Simulation summary

At the MACE-MPA-0 (machine-learned potential) level, ScNi (110) in Pm-3m (17.7 Å film) shows a surface energy of 1.14 J/m2.
According to r2SCAN, Rb2TaCl6 (111) in Fm-3m (11.5 Å film) has a surface energy of 0.09 J/m2.
At the r2SCAN level, Sc2InSe (11-20) in P6_3/mmc (7.3 Å film) shows a surface energy of 0.98 J/m2.
According to WC, the (100) surface of PbSn2Te3 in Immm (4.5 Å film) (remark: doubtful: it includes the strain energy of another functional's geometry) has a surface energy of 0.30 J/m2.